crystal & system & method & remark & result \\
\hline
amorphous In-Ga-Zn oxide (In:Ga:Zn = 1:3:2) & O atom (bonded to 1 In, 1 Ga and 1 Zn; to 1 In, 1 Ga and 2 Zn without the defect; 2.53 Å from the defect) at an O vacancy holding one H (charge +1; as H on metal; the missing O was bonded to 2 In, 1 Ga and 1 Zn; nearest metals In at 2.1 Å, In at 2.2 Å, Ga at 2.2 Å, Zn at 2.6 Å and Zn at 3.6 Å) & r2SCAN & such values missed their lab check; a learned potential made the glass & ¹⁷O C_Q 4.16 MHz; quadrupole asymmetry parameter η 0.40 \\
non-crystalline In–Ga–Zn oxide with [In]:[Ga]:[Zn] = 2:1:1 & O atom (bonded to 3 In and 1 Zn at 1.92 to 2.28 Å), no defects, quench #1 & LAK on r²SCAN geometries & such values missed their lab check; a learned potential made the glass & ¹⁷O C_Q 1.67 MHz \\